Simulation summary

1. amorphous Ga-Zn-O with Ga:Zn = 1:5, Zn atom (bonded to 4 O; 2.99 Å from the defect) at interstitial H (charge -1; as H on metal; nearest metals Zn at 1.6 Å, Zn at 1.7 Å, Zn at 2.4 Å, Zn at 2.4 Å and Zn at 3.0 Å): DFT (r2SCAN) (remark: not checked against measurements; a learned potential made the glass; usually not the lowest form at this charge; without the cell's charged background, about 0.2 eV higher per unit of positive charge; with the core hole its sign may differ) initial-state Zn 1s binding-energy shift (relative to its element's mean in the defect-free film) -0.33 eV, initial-state Zn 1s binding-energy shift (relative to the same atom without the defect) -0.39 eV
2. amorphous In-Zn-O with In:Zn = 1:5, Zn atom (bonded to 4 O; 3.68 Å from the defect) at an O vacancy holding one H (charge -1; as H on metal; the missing O was bonded to 1 In and 3 Zn; nearest metals Zn at 1.9 Å, Zn at 2.0 Å, Zn at 2.1 Å, In at 2.6 Å and Zn at 3.1 Å): DFT (r2SCAN) (remark: not checked against measurements; a learned potential made the glass; metals trap two of the electrons, and in HSE06 such forms are almost never as stable as charge +1; without the cell's charged background, about 0.2 eV higher per unit of positive charge; with the core hole its sign may differ) initial-state Zn 1s binding-energy shift (relative to its element's mean in the defect-free film) -0.23 eV, initial-state Zn 1s binding-energy shift (relative to the same atom without the defect) 0.08 eV
3. amorphous InGaZnO_x (In/Ga/Zn molar ratio 2/1/2), Zn atom (bonded to 4 O; 3.41 Å from the defect) at an O vacancy with one H 3.5 Å away (charge -1; as H on metal; the missing O was bonded to 1 In, 1 Ga and 1 Zn; the metals nearest to the vacant site are Zn at 1.7 Å, In at 1.9 Å, In at 2.4 Å, Zn at 3.3 Å and In at 3.4 Å): DFT (r2SCAN) (remark: not checked against measurements; a learned potential made the glass; it may ionize in a larger cell; metals trap two of the electrons, and in HSE06 such forms are almost never as stable as charge +1; without the cell's charged background, about 0.2 eV higher per unit of positive charge; with the core hole its sign may differ) initial-state Zn 1s binding-energy shift (relative to its element's mean in the defect-free film) 0.43 eV, initial-state Zn 1s binding-energy shift (relative to the same atom without the defect) 0.25 eV
4. amorphous In-Zn-O with In:Zn = 1:2, Zn atom (bonded to 4 O; 3.56 Å from the defect) at an O vacancy (charge +2; the missing O was bonded to 1 In and 3 Zn; nearest metals Zn at 1.9 Å, Zn at 2.3 Å, In at 2.3 Å, Zn at 2.6 Å and Zn at 2.9 Å): DFT (r2SCAN) (remark: not checked against measurements; a learned potential made the glass; without the cell's charged background, about 0.2 eV higher per unit of positive charge; with the core hole its sign may differ) initial-state Zn 1s binding-energy shift (relative to its element's mean in the defect-free film) -0.01 eV, initial-state Zn 1s binding-energy shift (relative to the same atom without the defect) 0.19 eV
5. amorphous Ga-Zn oxide (Ga:Zn = 1:2), Zn atom (bonded to 5 O; 3.91 Å from the defect) at an O vacancy holding one H (charge -1; as H on metal; the missing O was bonded to 1 Ga and 2 Zn; nearest metals Zn at 1.5 Å, Ga at 1.6 Å, Zn at 1.9 Å, Ga at 3.2 Å and Zn at 3.2 Å): DFT (r2SCAN) (remark: not checked against measurements; a learned potential made the glass; metals trap two of the electrons, and in HSE06 such forms are almost never as stable as charge +1; without the cell's charged background, about 0.2 eV higher per unit of positive charge; with the core hole its sign may differ) initial-state Zn 1s binding-energy shift (relative to its element's mean in the defect-free film) 0.00 eV, initial-state Zn 1s binding-energy shift (relative to the same atom without the defect) -0.05 eV
6. amorphous Ga-Zn-O with Ga:Zn = 1:1, Zn atom (bonded to 4 O; to 5 O without the defect; 2.70 Å from the defect) at an O vacancy (charge +2; the missing O was bonded to 1 Ga and 3 Zn; nearest metals Ga at 2.2 Å, Zn at 2.7 Å, Zn at 2.8 Å, Zn at 2.8 Å and Zn at 3.1 Å): DFT (r2SCAN) (remark: not checked against measurements; a learned potential made the glass; includes a lasting rearrangement of the glass; without the cell's charged background, about 0.2 eV higher per unit of positive charge; with the core hole its sign may differ) initial-state Zn 1s binding-energy shift (relative to its element's mean in the defect-free film) 0.02 eV, initial-state Zn 1s binding-energy shift (relative to the same atom without the defect) -0.01 eV
7. amorphous InGaZnO_x (In/Ga/Zn molar ratio 1/4/1), Zn atom (bonded to 3 O; to 4 O without the defect; 3.38 Å from the defect) at an O vacancy holding one H (charge +1; as H on metal; the missing O was bonded to 1 In and 2 Ga; nearest metals Ga at 2.0 Å, In at 2.1 Å, Ga at 2.2 Å, Ga at 3.1 Å and In at 3.6 Å): DFT (r2SCAN) (remark: not checked against measurements; a learned potential made the glass; without the cell's charged background, about 0.2 eV higher per unit of positive charge; with the core hole its sign may differ) initial-state Zn 1s binding-energy shift (relative to its element's mean in the defect-free film) 0.79 eV, initial-state Zn 1s binding-energy shift (relative to the same atom without the defect) 0.70 eV
8. amorphous InGaZnO_x (In/Ga/Zn molar ratio 1/3/2), Zn atom (bonded to 4 O and 1 H; to 5 O without the defect; 1.85 Å from the defect) at an O vacancy with one H 3.9 Å away (charge -1; as H on metal; the missing O was bonded to 1 Ga and 3 Zn; the metals nearest to the vacant site are Ga at 1.6 Å, Zn at 1.6 Å, Ga at 2.0 Å, Ga at 3.2 Å and Ga at 3.3 Å): DFT (r2SCAN) (remark: not checked against measurements; a learned potential made the glass; it may ionize in a larger cell; metals trap two of the electrons, and in HSE06 such forms are almost never as stable as charge +1; without the cell's charged background, about 0.2 eV higher per unit of positive charge; with the core hole its sign may differ) initial-state Zn 1s binding-energy shift (relative to its element's mean in the defect-free film) -0.02 eV, initial-state Zn 1s binding-energy shift (relative to the same atom without the defect) 0.15 eV
9. amorphous InGaZnO4 of low density (5.24 g/cm³), Zn atom (neighbours O at 1.94, 1.95, 2.08 and 2.08 Å; nearest metal Zn at 3.09 Å; 2.57 Å from the defect) at interstitial H (charge +1; as a hydroxyl; nearest metals Zn at 2.5 Å, Zn at 2.6 Å, Ga at 3.3 Å, Zn at 3.4 Å and In at 3.4 Å): DFT (r2SCAN) (remark: not checked against measurements; a learned potential made the glass; includes a lasting rearrangement of the glass; without the cell's charged background, about 0.2 eV higher per unit of positive charge; with the core hole its sign may differ) initial-state Zn 1s binding-energy shift (relative to its element's mean in the defect-free film) 0.04 eV, initial-state Zn 1s binding-energy shift (relative to the same atom without the defect) -0.22 eV
10. amorphous In-Ga-Zn oxide (In:Ga:Zn = 10:1:1), Zn atom (bonded to 4 O; 3.92 Å from the defect) at an O vacancy with one H 2.5 Å away (charge -1; as H on metal; the missing O was bonded to 2 In and 1 Ga; the metals nearest to the vacant site are In at 1.4 Å, Ga at 1.6 Å, In at 2.2 Å, In at 3.2 Å and In at 3.5 Å): DFT (r2SCAN) (remark: not checked against measurements; a learned potential made the glass; metals trap two of the electrons, and in HSE06 such forms are almost never as stable as charge +1; without the cell's charged background, about 0.2 eV higher per unit of positive charge; with the core hole its sign may differ) initial-state Zn 1s binding-energy shift (relative to its element's mean in the defect-free film) -0.04 eV, initial-state Zn 1s binding-energy shift (relative to the same atom without the defect) 0.03 eV
11. amorphous Ga-Zn-O with Ga:Zn = 2:1, Zn atom (bonded to 4 O; 3.60 Å from the defect) at an O vacancy holding two H (charge 0; as two H on metals; the missing O was bonded to 2 Ga and 2 Zn; nearest metals Ga at 2.2 Å, Ga at 2.4 Å, Zn at 2.5 Å, Zn at 2.6 Å and Ga at 3.6 Å): DFT (r2SCAN) (remark: not checked against measurements; a learned potential made the glass; with the core hole its sign may differ) initial-state Zn 1s binding-energy shift (relative to its element's mean in the defect-free film) -0.20 eV, initial-state Zn 1s binding-energy shift (relative to the same atom without the defect) 0.00 eV
12. amorphous In-Zn-O with In:Zn = 2:1, Zn atom (bonded to 4 O; 2.60 Å from the defect) at two interstitial H from a split H2 (charge 0; as one H on metal and a hydroxyl; the metals nearest to either H are Zn at 1.6 Å, Zn at 1.7 Å, In at 2.6 Å, Zn at 2.6 Å and In at 2.6 Å): DFT (r2SCAN) (remark: not checked against measurements; a learned potential made the glass; with the core hole its sign may differ) initial-state Zn 1s binding-energy shift (relative to its element's mean in the defect-free film) -0.05 eV, initial-state Zn 1s binding-energy shift (relative to the same atom without the defect) -0.08 eV
13. amorphous InGaZnO_x (In/Ga/Zn molar ratio 1/2/1), Zn atom (bonded to 4 O; 2.88 Å from the defect) at interstitial H (charge -1; as H on metal; nearest metals Zn at 1.6 Å, Zn at 1.8 Å, Zn at 2.9 Å, In at 3.3 Å and Ga at 3.5 Å): DFT (r2SCAN) (remark: not checked against measurements; a learned potential made the glass; usually not the lowest form at this charge; includes a lasting rearrangement of the glass; without the cell's charged background, about 0.2 eV higher per unit of positive charge; with the core hole its sign may differ) initial-state Zn 1s binding-energy shift (relative to its element's mean in the defect-free film) -0.33 eV, initial-state Zn 1s binding-energy shift (relative to the same atom without the defect) 0.16 eV
14. amorphous In-Zn-O with In:Zn = 1:1, Zn atom (bonded to 4 O; 2.76 Å from the defect) at interstitial H (charge -1; as H on metal; nearest metals Zn at 1.7 Å, Zn at 1.8 Å, Zn at 2.8 Å, Zn at 3.1 Å and In at 3.5 Å): DFT (r2SCAN) (remark: not checked against measurements; a learned potential made the glass; usually not the lowest form at this charge; without the cell's charged background, about 0.2 eV higher per unit of positive charge; with the core hole its sign may differ) initial-state Zn 1s binding-energy shift (relative to its element's mean in the defect-free film) 0.14 eV, initial-state Zn 1s binding-energy shift (relative to the same atom without the defect) -0.09 eV
15. amorphous In-Ga-Zn oxide (In:Ga:Zn = 3:2:1), Zn atom (bonded to 4 O; 2.57 Å from the defect) at interstitial H (charge -1; as a hydroxyl; nearest metals Ga at 2.3 Å, Ga at 2.6 Å, Zn at 2.6 Å, Ga at 2.7 Å and In at 2.9 Å): DFT (r2SCAN) (remark: not checked against measurements; a learned potential made the glass; it may ionize in a larger cell; metals trap two of the electrons, and in HSE06 such forms are almost never as stable as charge +1; without the cell's charged background, about 0.2 eV higher per unit of positive charge; with the core hole its sign may differ) initial-state Zn 1s binding-energy shift (relative to its element's mean in the defect-free film) 0.42 eV, initial-state Zn 1s binding-energy shift (relative to the same atom without the defect) 0.41 eV
16. amorphous InGaZnO_x (In/Ga/Zn molar ratio 3/1/2), Zn atom (bonded to 5 O; 3.78 Å from the defect) (the higher in shift of 2 such) at an O vacancy with one H 2.8 Å away (charge -1; as H on metal; the missing O was bonded to 2 In, 1 Ga and 1 Zn; the metals nearest to the vacant site are In at 1.5 Å, In at 2.1 Å, Zn at 2.2 Å, Ga at 2.2 Å and Ga at 3.4 Å): DFT (r2SCAN) (remark: not checked against measurements; a learned potential made the glass; metals trap two of the electrons, and in HSE06 such forms are almost never as stable as charge +1; without the cell's charged background, about 0.2 eV higher per unit of positive charge; with the core hole its sign may differ) initial-state Zn 1s binding-energy shift (relative to its element's mean in the defect-free film) 0.02 eV, initial-state Zn 1s binding-energy shift (relative to the same atom without the defect) -0.13 eV